BN, sheet; HSE; ionization energy 6.6 eV
ordered MoSe₁.₅S₀.₅, two-dimensional crystal; HSE03 (remark: doubtful); ionization energy 5.9 eV
TiSeTe, two-dimensional crystal, at the lattice parameters of ZrSeTe; optB88-vdW (remark: doubtful); ionization energy 4.6 eV
Tl₂O, two-dimensional crystal, +3% equibiaxial in-plane strain; GGA-PBEsol; ionization energy 4.8 eV
In2SeS, sheet; HSE06@PBE (remark: doubtful); ionization energy 6.8 eV
SnSe2, sheet; LDA; ionization energy 6.1 eV
MgAl₂H₈, two-dimensional crystal; LAK; ionization energy 8.2 eV
SnSb₂Te₄, two-dimensional crystal, uniaxial ΔL/L_0 = +6% along the in-plane direction orthogonal to a shortest lattice vector; GGA-PBEsol; ionization energy 4.9 eV